Compound & System & Method & Remark & Result \\
\hline
the reaction AlCl3F* → AlCl3* + F* on Al/Ru-terminated RuAl(110) & - & r2SCAN+rVV10//rev-vdW-DF2 & the same calculation in rev-vdW-DF2 missed its lab check; DFT didn't follow the whole path; the slab's lower magnetic state isn't used & activation barrier relative to the adsorbed reactant 0.80 eV \\
α-cristobalite SiO$_{2}$(101) with a single-silanol density of 4.9 nm⁻² & band of the antisymmetric C-H stretch of CH3 bonded to N (2 modes per cell) at the reacting site after the step O-HfCl3* + Me2NNH2 → O-HfCl2(NHNMe2)* + HCl (earlier: HfCl4 binds at O-H and loses Cl as HCl), 1.6 nm² per periodic cell & r2SCAN+rVV10 & the product may have lower forms & average bond length for the stretching mode 1.089 Å; Cartesian harmonic force constant k coupling the two atoms along their bond 31.0 eV/Å² \\